Relaxed structures from a DFT study of Al(C2H5)F adsorbed on Al-terminated D023-ZrAl3(110)

They can include metastable forms and reference structures, such as a clean host or a free molecule. Learned potentials proposed many of the starting structures, and made any amorphous part.

A slab (Al67C2FH5Zr18), relaxed in rev-vdW-DF2 with the first 48 atoms held:
93
Lattice="12.1265 0 0 -0.2084 12.1247 0 0 0 27.5" pbc="T T F"
Al 6.063 0 6
Al 0.993 1.01 6
Al 8.05 2.021 6
Al 2.979 3.031 6
Al 10.036 4.042 6
Al 4.966 5.052 6
Al -0.104 6.062 6
Al 6.952 7.073 6
Al 1.882 8.083 6
Al 8.938 9.094 6
Al 3.869 10.104 6
Al 10.925 11.114 6
Al 3.529 0.505 7.417
Zr 10.662 1.439 7.417
Zr 5.437 2.602 7.417
Al 0.444 3.537 7.417
Al 7.502 4.546 7.417
Zr 2.508 5.481 7.417
Zr 9.41 6.644 7.417
Al 4.416 7.579 7.417
Al 11.474 8.588 7.417
Zr 6.481 9.523 7.417
Zr 1.256 10.685 7.417
Al 8.389 11.62 7.417
Al 6.063 0 8.834
Al 0.993 1.01 8.834
Al 8.05 2.021 8.834
Al 2.979 3.031 8.834
Al 10.036 4.042 8.834
Al 4.966 5.052 8.834
Al -0.104 6.062 8.834
Al 6.952 7.073 8.834
Al 1.882 8.083 8.834
Al 8.938 9.094 8.834
Al 3.869 10.104 8.834
Al 10.925 11.114 8.834
Zr 3.451 0.581 10.25
Al 10.584 1.516 10.25
Al 5.515 2.525 10.25
Zr 0.522 3.46 10.25
Zr 7.423 4.623 10.25
Al 2.43 5.558 10.25
Al 9.488 6.567 10.25
Zr 4.495 7.502 10.25
Zr 11.396 8.665 10.25
Al 6.403 9.599 10.25
Al 1.334 10.608 10.25
Zr 8.467 11.543 10.25
Al 6.065 0 11.584
Al 8.051 2.023 11.585
Al 10.034 4.041 11.584
Al -0.104 6.069 11.577
Al 1.892 8.085 11.619
Al 3.867 10.101 11.578
Al 1.003 1.024 11.715
Al 2.965 3.02 11.717
Al 4.976 5.07 11.723
Al 6.937 7.061 11.723
Al 8.95 9.106 11.72
Al 10.907 11.089 11.742
Zr 9.411 6.633 13.049
Zr 10.663 1.435 13.061
Zr 5.448 2.601 13.051
Zr 2.49 5.485 13.056
Zr 6.478 9.533 13.06
Zr 1.288 10.674 13.055
Al 11.441 8.61 13.324
Al 3.469 0.597 13.37
Al 0.496 3.48 13.378
Al 7.433 4.611 13.421
Al 4.439 7.542 13.43
Al 8.456 11.552 13.408
Al 6.073 0.012 14.237
Al 8.052 2.019 14.24
Al 10.026 4.032 14.237
Al 11.999 6.014 14.223
Al 3.91 10.149 14.213
Al 1.833 7.979 14.372
Al 0.973 1.051 14.535
Al 2.963 3.029 14.546
Al 4.965 5.071 14.546
Al 6.935 7.068 14.547
Al 8.981 9.102 14.554
Al 10.933 11.104 14.59
Al 1.452 10.384 15.84
F 1.572 8.54 16.148
H 3.594 0.443 16.975
H 3.97 11.031 17.639
C 1.777 11.207 17.608
C 3.191 11.803 17.746
H 1.023 11.995 17.787
H 1.607 10.441 18.384
H 3.55 0.16 18.726

A slab (Al67C2FH5Zr18), relaxed in rev-vdW-DF2 with the first 48 atoms held:
93
Lattice="12.1265 0 0 -0.2084 12.1247 0 0 0 27.5" pbc="T T F"
Al 6.063 0 6
Al 0.993 1.01 6
Al 8.05 2.021 6
Al 2.979 3.031 6
Al 10.036 4.042 6
Al 4.966 5.052 6
Al -0.104 6.062 6
Al 6.952 7.073 6
Al 1.882 8.083 6
Al 8.938 9.094 6
Al 3.869 10.104 6
Al 10.925 11.114 6
Al 3.529 0.505 7.417
Zr 10.662 1.439 7.417
Zr 5.437 2.602 7.417
Al 0.444 3.537 7.417
Al 7.502 4.546 7.417
Zr 2.508 5.481 7.417
Zr 9.41 6.644 7.417
Al 4.416 7.579 7.417
Al 11.474 8.588 7.417
Zr 6.481 9.523 7.417
Zr 1.256 10.685 7.417
Al 8.389 11.62 7.417
Al 6.063 0 8.834
Al 0.993 1.01 8.834
Al 8.05 2.021 8.834
Al 2.979 3.031 8.834
Al 10.036 4.042 8.834
Al 4.966 5.052 8.834
Al -0.104 6.062 8.834
Al 6.952 7.073 8.834
Al 1.882 8.083 8.834
Al 8.938 9.094 8.834
Al 3.869 10.104 8.834
Al 10.925 11.114 8.834
Zr 3.451 0.581 10.25
Al 10.584 1.516 10.25
Al 5.515 2.525 10.25
Zr 0.522 3.46 10.25
Zr 7.423 4.623 10.25
Al 2.43 5.558 10.25
Al 9.488 6.567 10.25
Zr 4.495 7.502 10.25
Zr 11.396 8.665 10.25
Al 6.403 9.599 10.25
Al 1.334 10.608 10.25
Zr 8.467 11.543 10.25
Al 6.065 -0.001 11.586
Al 8.051 2.022 11.585
Al 10.033 4.042 11.584
Al -0.105 6.07 11.575
Al 1.892 8.086 11.615
Al 3.867 10.101 11.584
Al 1.001 1.021 11.707
Al 2.968 3.022 11.711
Al 4.978 5.071 11.721
Al 6.938 7.061 11.723
Al 8.95 9.106 11.72
Al 10.907 11.088 11.743
Zr 5.449 2.601 13.05
Zr 9.41 6.633 13.049
Zr 10.662 1.436 13.059
Zr 2.49 5.486 13.05
Zr 6.479 9.533 13.061
Zr 1.29 10.675 13.064
Al 11.439 8.613 13.329
Al 3.472 0.597 13.369
Al 0.497 3.479 13.385
Al 7.433 4.612 13.42
Al 4.439 7.543 13.426
Al 8.454 11.553 13.406
Al 6.073 0.013 14.241
Al 8.052 2.019 14.24
Al 10.025 4.032 14.237
Al 11.997 6.011 14.219
Al 3.913 10.15 14.223
Al 1.834 7.969 14.364
Al 0.974 1.045 14.516
Al 2.968 3.036 14.527
Al 4.965 5.073 14.544
Al 6.934 7.067 14.547
Al 8.98 9.103 14.555
Al 10.928 11.108 14.592
Al 1.459 10.351 15.849
F 1.57 8.503 16.141
H 2.896 0.827 17.303
H 1.137 0.964 17.48
C 1.688 11.038 17.687
C 2.029 0.43 17.854
H 2.577 10.527 18.101
H 0.835 10.657 18.279
H 2.151 0.725 18.909

A slab (Al67C2FH5Zr18), relaxed in rev-vdW-DF2 with the first 48 atoms held:
93
Lattice="12.1265 0 0 -0.2084 12.1247 0 0 0 27.5" pbc="T T F"
Al 6.063 0 6
Al 0.993 1.01 6
Al 8.05 2.021 6
Al 2.979 3.031 6
Al 10.036 4.042 6
Al 4.966 5.052 6
Al -0.104 6.062 6
Al 6.952 7.073 6
Al 1.882 8.083 6
Al 8.938 9.094 6
Al 3.869 10.104 6
Al 10.925 11.114 6
Al 3.529 0.505 7.417
Zr 10.662 1.439 7.417
Zr 5.437 2.602 7.417
Al 0.444 3.537 7.417
Al 7.502 4.546 7.417
Zr 2.508 5.481 7.417
Zr 9.41 6.644 7.417
Al 4.416 7.579 7.417
Al 11.474 8.588 7.417
Zr 6.481 9.523 7.417
Zr 1.256 10.685 7.417
Al 8.389 11.62 7.417
Al 6.063 0 8.834
Al 0.993 1.01 8.834
Al 8.05 2.021 8.834
Al 2.979 3.031 8.834
Al 10.036 4.042 8.834
Al 4.966 5.052 8.834
Al -0.104 6.062 8.834
Al 6.952 7.073 8.834
Al 1.882 8.083 8.834
Al 8.938 9.094 8.834
Al 3.869 10.104 8.834
Al 10.925 11.114 8.834
Zr 3.451 0.581 10.25
Al 10.584 1.516 10.25
Al 5.515 2.525 10.25
Zr 0.522 3.46 10.25
Zr 7.423 4.623 10.25
Al 2.43 5.558 10.25
Al 9.488 6.567 10.25
Zr 4.495 7.502 10.25
Zr 11.396 8.665 10.25
Al 6.403 9.599 10.25
Al 1.334 10.608 10.25
Zr 8.467 11.543 10.25
Al 6.066 0 11.584
Al 8.048 2.019 11.585
Al 10.034 4.043 11.586
Al -0.103 6.066 11.584
Al 1.872 8.08 11.616
Al 3.869 10.097 11.575
Al 1.005 1.02 11.711
Al 2.972 3.021 11.707
Al 4.984 5.078 11.743
Al 6.941 7.06 11.72
Al 8.953 9.105 11.723
Al 10.913 11.095 11.721
Zr 10.65 1.44 13.05
Zr 6.48 9.533 13.049
Zr 5.437 2.606 13.059
Zr 2.475 5.492 13.064
Zr 9.412 6.634 13.061
Zr 1.274 10.681 13.05
Al 4.452 7.553 13.329
Al 3.475 0.563 13.385
Al 0.5 3.445 13.369
Al 7.437 4.613 13.406
Al 11.451 8.623 13.426
Al 8.458 11.555 13.42
Al 6.074 0.01 14.237
Al 8.047 2.022 14.24
Al 10.026 4.029 14.241
Al 11.977 6.016 14.223
Al 3.894 10.155 14.219
Al 1.931 8.198 14.364
Al 1.004 1.006 14.527
Al 2.999 2.997 14.516
Al 8.957 9.099 14.547
Al 10.926 11.094 14.544
Al 4.963 5.059 14.592
Al 6.91 7.063 14.556
Al 2.302 5.815 15.849
F 2.194 7.663 16.141
H 1.049 3.225 17.298
H 2.806 3.071 17.48
C 2.067 5.129 17.686
C 1.919 3.613 17.853
H 1.183 5.649 18.101
H 2.924 5.5 18.278
H 1.791 3.319 18.907

A slab (Al67C2FH5Zr18), relaxed in rev-vdW-DF2 with the first 48 atoms held:
93
Lattice="12.1265 0 0 -0.2084 12.1247 0 0 0 27.5" pbc="T T F"
Al 6.063 0 6
Al 0.993 1.01 6
Al 8.05 2.021 6
Al 2.979 3.031 6
Al 10.036 4.042 6
Al 4.966 5.052 6
Al -0.104 6.062 6
Al 6.952 7.073 6
Al 1.882 8.083 6
Al 8.938 9.094 6
Al 3.869 10.104 6
Al 10.925 11.114 6
Al 3.529 0.505 7.417
Zr 10.662 1.439 7.417
Zr 5.437 2.602 7.417
Al 0.444 3.537 7.417
Al 7.502 4.546 7.417
Zr 2.508 5.481 7.417
Zr 9.41 6.644 7.417
Al 4.416 7.579 7.417
Al 11.474 8.588 7.417
Zr 6.481 9.523 7.417
Zr 1.256 10.685 7.417
Al 8.389 11.62 7.417
Al 6.063 0 8.834
Al 0.993 1.01 8.834
Al 8.05 2.021 8.834
Al 2.979 3.031 8.834
Al 10.036 4.042 8.834
Al 4.966 5.052 8.834
Al -0.104 6.062 8.834
Al 6.952 7.073 8.834
Al 1.882 8.083 8.834
Al 8.938 9.094 8.834
Al 3.869 10.104 8.834
Al 10.925 11.114 8.834
Zr 3.451 0.581 10.25
Al 10.584 1.516 10.25
Al 5.515 2.525 10.25
Zr 0.522 3.46 10.25
Zr 7.423 4.623 10.25
Al 2.43 5.558 10.25
Al 9.488 6.567 10.25
Zr 4.495 7.502 10.25
Zr 11.396 8.665 10.25
Al 6.403 9.599 10.25
Al 1.334 10.608 10.25
Zr 8.467 11.543 10.25
Al 8.05 2.019 11.585
Al 10.039 4.043 11.583
Al 12.021 6.052 11.619
Al 1.876 8.082 11.577
Al 3.869 10.106 11.584
Al 5.853 12.123 11.585
Al 1.005 1.025 11.723
Al 2.961 3.02 11.722
Al 4.977 5.066 11.717
Al 6.939 7.063 11.714
Al 8.962 9.111 11.738
Al 10.913 11.102 11.72
Zr 1.267 10.685 13.049
Zr 10.652 1.441 13.06
Zr 5.438 2.591 13.051
Zr 2.506 5.499 13.055
Zr 9.422 6.611 13.054
Zr 6.484 9.523 13.061
Al 11.45 8.621 13.328
Al 3.462 0.572 13.421
Al 0.479 3.517 13.427
Al 7.408 4.605 13.366
Al 4.475 7.528 13.379
Al 8.458 11.555 13.411
Al 8.036 2.011 14.239
Al 9.989 3.993 14.221
Al 1.931 8.109 14.223
Al 3.878 10.115 14.237
Al 5.856 12.123 14.239
Al 0.004 6.117 14.371
Al 0.998 1.029 14.546
Al 2.959 3.032 14.545
Al 4.969 5.069 14.544
Al 6.914 7.092 14.534
Al 8.949 9.082 14.58
Al 10.918 11.072 14.553
Al 9.709 6.406 15.834
F 11.561 6.357 16.144
H 7.89 5.996 17.595
C 8.957 6.273 17.653
H 8.6 8.417 17.986
H 9.461 5.437 18.171
C 9.128 7.573 18.459
H 10.187 7.862 18.547
H 8.731 7.478 19.483

A slab (Al67C2FH5Zr18), relaxed in rev-vdW-DF2 with the first 48 atoms held:
93
Lattice="12.1265 0 0 -0.2084 12.1247 0 0 0 27.5" pbc="T T F"
Al 6.063 0 6
Al 0.993 1.01 6
Al 8.05 2.021 6
Al 2.979 3.031 6
Al 10.036 4.042 6
Al 4.966 5.052 6
Al -0.104 6.062 6
Al 6.952 7.073 6
Al 1.882 8.083 6
Al 8.938 9.094 6
Al 3.869 10.104 6
Al 10.925 11.114 6
Al 3.529 0.505 7.417
Zr 10.662 1.439 7.417
Zr 5.437 2.602 7.417
Al 0.444 3.537 7.417
Al 7.502 4.546 7.417
Zr 2.508 5.481 7.417
Zr 9.41 6.644 7.417
Al 4.416 7.579 7.417
Al 11.474 8.588 7.417
Zr 6.481 9.523 7.417
Zr 1.256 10.685 7.417
Al 8.389 11.62 7.417
Al 6.063 0 8.834
Al 0.993 1.01 8.834
Al 8.05 2.021 8.834
Al 2.979 3.031 8.834
Al 10.036 4.042 8.834
Al 4.966 5.052 8.834
Al -0.104 6.062 8.834
Al 6.952 7.073 8.834
Al 1.882 8.083 8.834
Al 8.938 9.094 8.834
Al 3.869 10.104 8.834
Al 10.925 11.114 8.834
Zr 3.451 0.581 10.25
Al 10.584 1.516 10.25
Al 5.515 2.525 10.25
Zr 0.522 3.46 10.25
Zr 7.423 4.623 10.25
Al 2.43 5.558 10.25
Al 9.488 6.567 10.25
Zr 4.495 7.502 10.25
Zr 11.396 8.665 10.25
Al 6.403 9.599 10.25
Al 1.334 10.608 10.25
Zr 8.467 11.543 10.25
Al 8.055 2.019 11.586
Al 10.039 4.048 11.599
Al -0.105 6.05 11.561
Al 1.873 8.087 11.582
Al 3.868 10.106 11.588
Al 5.854 12.122 11.586
Al 1.005 1.026 11.725
Al 2.961 3.011 11.72
Al 4.967 5.053 11.697
Al 6.944 7.063 11.713
Al 8.956 9.114 11.734
Al 10.913 11.108 11.719
Zr 5.444 2.584 13.044
Zr 2.492 5.491 13.041
Zr 1.269 10.684 13.049
Zr 10.652 1.454 13.06
Zr 9.429 6.636 13.073
Zr 6.478 9.521 13.067
Al 3.466 0.567 13.411
Al 0.498 3.486 13.425
Al 7.406 4.627 13.365
Al 4.471 7.512 13.432
Al 11.427 8.668 13.357
Al 8.445 11.578 13.387
Al 8.041 2.026 14.241
Al -0.062 6.084 14.198
Al 1.893 8.094 14.231
Al 3.871 10.107 14.242
Al 5.854 12.116 14.242
Al 10.016 4.024 14.251
Al 2.967 3.017 14.543
Al 4.937 5.03 14.489
Al 8.934 9.141 14.542
Al 10.911 11.101 14.544
Al 1.004 1.022 14.55
Al 6.89 7.101 14.625
Al 9.323 6.537 15.873
F 7.514 6.673 16.351
H 0.016 5.541 17.022
H 0.019 7.309 17.192
C 10.206 6.384 17.633
C 11.738 6.378 17.62
H 9.82 5.466 18.113
H 9.829 7.218 18.251
H 0.04 6.273 18.63
